According to PBEsol ΔSCF on r2SCAN+rVV10 geometries, a Mg atom (bonded to 6 C, and to 2 O of the surface) of intact adsorbed MgCp2 on non-crystalline SiO2 carrying 4.1 OH per nm² of surface (at a coverage of 0.69/nm²) (remark: not checked against measurements; one small patch, and a learned potential made the glass; the surface is metastable, as it has a lower form; partly dissociated, with a bond stretched by over 18%) has a Mg 2p3/2 CLS relative to Mg with 10 C neighbors in gaseous Mg(C5H5)2 of -0.48 eV. At the HSE06 ΔSCF on r2SCAN+rVV10 geometries level, a Mg atom (in C5H5MgO3; bonded to C, and to 3 O of the surface) of the adsorbed product of the step O-Mg(C5H5)* + O3 → O-Mg(C5H5O3)* (earlier: MgCp2 binds at O-H and loses Cp as CpH) on hydroxylated MgO(111) (13.1 bridging OH/nm²) (at a coverage of 1.09/nm²) (remark: not checked against measurements; the product may have lower forms) shows a Mg 2p3/2 CLS relative to Mg with 10 C neighbors in gaseous Mg(C5H5)2 of -4.45 eV.